First-principles data

At the HSE06 level, rhombohedral SmTlSe2 in R-3m, rhombohedral shows a undoped Seebeck coefficient with scattering by density of states (900 K) of 900 μV/K.